First-principles data

1. Cu-for-Si substitution at the Σ9 (221)[1-10] symmetric tilt grain boundary in CaF2-structured CoSi2, one solute atom per 1.27 nm²: RPBE (remark: not checked against measurements) solute binding energy at the most stable site relative to a substitutional site in bulk CoSi2, negative if bound -0.53 eV
2. B substituting for Si at the coincidence CoSi2–w-AlN interface (Si-terminated CoSi2(111), N-terminated AlN(000-1)), one solute atom per 1.10 nm², matched at 9:13 surface cells, rotated by 13.9°, AlN strained by 0.7% and 0.7%: PBEsol (remark: not checked against measurements; an idealized interface, with no sites tried inside the AlN; the solute relaxes over 1 Å off that site) solute binding energy at the most stable site relative to a substitutional site in bulk CoSi2, negative if bound -1.40 eV
3. Ag substituting for Co at the coincidence interface of Si-terminated CoSi2(111) with β-Si3N4(0001), one solute atom per 0.49 nm², matched at 4:1 surface cells, rotated by 0°, Si3N4 strained by -1.2% and -1.2%: PBEsol (remark: not checked against measurements; an idealized interface, with no sites tried inside the Si3N4; depends on the coverage, as the cell is narrow) solute binding energy at the most stable site relative to a substitutional site in bulk CoSi2, negative if bound -0.87 eV
4. atom of copper in place of silicon at the coincidence boundary between (0001)-oriented ruthenium and the Si-terminated (111) face of CoSi2, substituting for Si 2.5 Å from the interface plane, one solute atom per 0.86 nm², matched at 7:13 surface cells, rotated by 5.2°, Ru strained by 2% and 2%: r2SCAN (remark: not checked against measurements; an idealized interface, with no sites tried inside the Ru) segregation energy relative to a substitutional site in bulk CoSi2 (negative = favorable segregation) -0.39 eV